Calculated properties

r²SCAN+U shifted to the HSE06 gap predicts that CaFeSn2O6 (#137) has a refractive index in the long-wavelength limit of 2.01, an optical permittivity ε_opt of 4.04, a refractive index n (λ = 589 nm) of 2.07, a zero-frequency electronic birefringence Δn(0) of 0.006, a birefringence value (Δn) at λ = 589 nm of 0.001 and a direct absorption edge (α = 1 μm⁻¹) of 3.21 eV.

Experimentally, Na2GeO3 (Cmc21) has a refractive index of 1.59 (orthorhombic, at 589 nm, single value). r²SCAN shifted to the HSE06 gap gives Na2GeO3 (#36) a refractive index in the long-wavelength limit of 1.60, an optical permittivity ε_opt of 2.55, a refractive index n (λ = 589 nm) of 1.62, a zero-frequency electronic birefringence Δn(0) of 0.039, a birefringence value (Δn) at λ = 589 nm of 0.040 and a V-number of 43.